DFT results

Crystal	Symmetry	System	Theory	Remark	Result
PdCu2Ag2	Amm2	-	EAM (force field)	-	V/N 14.7 A^3/atom
TlAuBr4	C2/m	-	r2SCAN+rVV10	-	lattice parameter a 7.726 angstrom; cell length b 12.86 angstrom; lattice parameter c 4.157 angstrom; D_calc 6.158 g/cm^3; mean NN distance 2.606 angstrom; β angle of the conventional unit cell 109.7 degrees
ordered Sn0.6Si0.4	Imma	V_Si (q = 0) (site 2 of 2), 30-atom host supercell, Sn-rich regime	DFT-r2SCAN	-	energy of formation 2.39 eV
(001) InCo4O8 surface	F-43m	film 4.1 angstroms in thickness	DFT-HSE06	doubtful: differences from other cells or methods may come from unequal k-meshes, smearings or other settings	ionization energy 7.29 eV
ruthenium oxide	Pa-3	Ir_Ru, 1 out of 8	DFT-r2SCAN	doubtful	ΔE_sub 0.58 eV
(111) L12 Ir3Ti surface	Pm-3m	film 8.9 angstroms in thickness	DFT-r2SCAN	-	mean NN distance 2.618 angstrom; geometric slab thickness excluding atomic radii 6.557 angstrom; minimum interatomic distance 2.599 angstrom
ScAl3Ir2CoNi	Cm	-	SevenNet-0 (machine-learned potential)	doubtful	V/N 13.8 A^3/atom
W5Mo3	Pmm2	neutral O interstitial, 32-atom cell	DFT-r2SCAN	-	DOS near EF (about ±0.4 eV) 0.510 states/eV per atom